| crystal | case | theory | remark | result |
|---|---|---|---|---|
| adsorbate-free (111) surface of CoSi2 with Si/Co/Si as its top three atomic layers | surface Co atom (bonded to 7 Si, and to Mo of the adsorbate; 0.5 Å below the adsorbate-free surface's top heavy atom) beside intact adsorbed MoO2Cl2, at a coverage of 0.91/nm² | PBEsol ΔSCF on r²SCAN+rVV10 geometries | its lab check passed, but had no case like this; partly dissociated, with a bond stretched by over 18%; its calibration, in a metal, may not carry over | BE(Co 2p3/2) relative to the Fermi edge with single-line experimental calibration 778.49 eV |
| bare Co(0001) | surface Co atom (bonded to H and 9 Co; level with the adsorbate-free surface's top heavy atom; one of 2 alike) beside the adsorbed product of the step EtSH → SEt* + H* (EtSH dissociates at a bond to H), coverage 1.19 per nm² | PBEsol ΔSCF on r²SCAN+rVV10 geometries | its lab check passed, but had no case like this; its calibration, in a metal, may not carry over; the product may have lower forms; about the mean of a spin-split line | BE(Co 2p3/2) relative to the Fermi edge with single-line experimental calibration 778.23 eV |
| clean (110) surface of tungsten | Co atom (in C6H5CoO; bonded to 6 C, and to 3 W of the surface) of reacted CoCp(CO)2 (split into C6H5CoO (on W) and CO (on W)), at a coverage of 0.88/nm² | RPBE ΔSCF on r²SCAN+rVV10 geometries | its lab check passed, but had no case like this; its calibration, in a metal, may not carry over; other products may be lower; less sure for a transition metal in a compound | BE(Co 2p3/2) relative to the Fermi edge with single-line experimental calibration 778.90 eV |
| gaseous dicobalt octacarbonyl (Co2(CO)8) | Co atom (bonded to 5 C and Co; one of 2 alike), gas phase, single molecule | RPBE ΔSCF on r²SCAN+rVV10 geometries | its calibration, in a metal, may not carry over; less sure for a transition metal in a compound | vacuum-referenced Co 2p3/2 core-level binding energy calibrated against one experimental peak 787.12 eV |